| Formula | Space group | Case | Theory | Remark | Result |
|---|---|---|---|---|---|
| BeZn<sub>2</sub>Se<sub>2</sub>Te | P3m1, trigonal | - | r²SCAN0 | - | theoretical energy band gap 2.66 eV |
| Sc4SiPS2 | Cmme | - | DFT-PBEsol | - | average DOS within approximately ±0.4 eV of the Fermi level 0.261 states/eV per atom; energy relative to the ordered I-4m2 structure 3.050 meV atom⁻¹ |
| IrCo<sub>6</sub> | R-3m, rhombohedral | - | SevenNet-l3i5 (machine-learned potential) | - | C<sub>44</sub> 82.44 GPa; VRH Poisson's ratio 0.312; longitudinal wave velocity of the polycrystalline aggregate 5.448 km/s; S-wave velocity of the polycrystalline material 2.849 km/s; Debye temperature from elastic constants 417.1 K |
| CuCoS2 | P63/mmc | - | MACE-MPA-0 (machine-learned potential) | - | min. optical phonon freq. at Γ (imag. as negative) 41.76 1/cm |
| Cs2TlPO4 | Imm2 | - | SCAN | - | ΔE<sub>f</sub> -2.16 eV atom⁻¹ |
| Y4Hf3Ge3O18 | Cm | - | DFT-HSE06 | - | theoretical energy band gap 5.45 eV |
| La<sub>3</sub>Ni<sub>2</sub>N<sub>6</sub> | I4/mmm, tetragonal | with the lattice vectors of La<sub>3</sub>Ni<sub>2</sub>O<sub>6</sub> | DFT-r2SCAN | - | mean NN distance 2.180 Å; average distance from the N site to the atoms in its nearest-neighbour shell 2.187 Å |
| Y<sub>4</sub>Au<sub>4</sub>SiGe<sub>3</sub> | Cm, monoclinic | - | DFT-PBEsol | - | theoretical energy band gap 0.00 eV |
| Mn<sub>2</sub>MoS<sub>2</sub>Se<sub>4</sub> | P3m1, trigonal | - | rVV10 | - | cell volume per atom 19.8 Å3/atom |
| Cu<sub>2</sub>HgSiO<sub>4</sub> | Pmn2<sub>1</sub>, orthorhombic | [010] axis strained uniaxially by -2.25% | DFT-PBEsol | - | theoretical energy band gap 0.00 eV |
| CrAu<sub>3</sub> | Pm-3m, cubic | - | DFT-PBEsol | - | VRH Poisson's ratio 0.422; longitudinal wave velocity of the polycrystalline aggregate 3.445 km/s; S-wave velocity of the polycrystalline material 1.263 km/s; Debye temperature from elastic constants 167.7 K |
| Sc2PdSi2 | C2/m | -1.2% uniaxial strain along [001] | DFT-HSE06 | - | theoretical energy band gap 0.00 eV |
| Mg2Cd3S3Se2 | Imm2 | -1% uniaxial strain along [001] | PBEsol0 | - | theoretical energy band gap 2.92 eV |
| Y2ScGaO6 | R-3 | - | DFT-r2SCAN | - | strong-absorption onset (α = 10 μm⁻¹) 5.713 eV; optical reflectivity at a wavelength of 589 nm 12.44 %; refractive index at a wavelength of 589 nm 2.090; k at 589 nm 0.000; refractive index at a wavelength of 193 nm 2.842; k at 193 nm 0.790 |
| MnNi2Mg3 | P4/mmm | - | DFT-HSE06 | not the ground state; doubtful: it relaxed to a cell whose proportions differ from the given one's by over 8% | ΔE<sub>f</sub> -0.08 eV atom⁻¹ |
| Lu<sub>3</sub>As<sub>2</sub>Se | P-3m1, trigonal | - | HSE03 | - | average DOS within approximately ±0.2 eV of the Fermi level 0.212 states/eV per atom |